DFT results

PuCeLi2F8 (I-4, No. 82) by r2SCAN+U shifted to the HSE06 gap => lowest photon energy with direct absorption coefficient α_dir ≥ 1 μm⁻¹ 4.36 eV, calculated absorption edge offset above E_g 0.65 eV, lowest photon energy with direct absorption coefficient α_dir ≥ 10 μm⁻¹ 6.88 eV, direct contribution to the absorption coefficient at 589 nm 0.00 per μm, photovoltaic efficiency limit of a 0.5 μm film from direct optical transitions 0.1 %
PdY4Ge3 (Pmm2, No. 25) by r2SCAN => n(Ge 4p) per atom summed over filled states 3.0, band center ε_4p − E_F of occupied Ge states -2.53 eV
TcAg3I2Cl6 (C2/m, No. 12) by r2SCAN+rVV10 => E_form -0.70 eV atom⁻¹
Cu4Au3Zn4 (Immm) by r2SCAN => unscreened plasma energy of the conduction electrons 7.22 eV, minimum Drude plasma frequency over polarization directions 6.88 eV, energy of the lowest-lying plasmon 12.53 eV, LSPR quality factor −ε′/ε″ (λ = 633 nm) 0.86, solar absorptance α_s (opaque) 25 %, visible transmittance T_vis at a film thickness of 10 nm 32 %
BiAg2Te3 (Cmcm, No. 63) by r2SCAN+rVV10 => perceptual lightness L* 80, a* coordinate in CIELAB color space 2, b* (CIELAB color) 0.00, CIELAB chroma 2
CuSeO3 (C2/m, No. 12) by r2SCAN+rVV10 => calculated minimum direct energy gap 1.08 eV
Co3Mo2Si (P63/mmc, No. 194) by r2SCAN => E_form -0.18 eV atom⁻¹
Cr2NiSrO8 (R-3, No. 148) by r2SCAN+U shifted to the HSE06 gap => refractive index extrapolated to infinite wavelength 2.21, ε_inf 4.89, refractive index at 589 nm 2.32, optical birefringence (λ → ∞) 0.066, optical anisotropy Δn (589 nm) 0.080, Abbe number V_d 15